First-principles data

Compound  Space group  Functional  K (self-consistent r2SCAN+SOC) [MJ/m³]  Magnetocrystalline anisotropy energy (MAE) per magnetic atom from self-consistent r²SCAN calculations [meV]
FeIrGa  Pnma  r2SCAN with spin-orbit coupling, self-consistent  5.80  1.464